First-principles data

- monoclinic cobalt monogermanide [C2/m], -2.4% biaxial strain in (001), no Poisson relaxation: PBE DOS within ~0.2 eV of E_F 0.514 states/eV per atom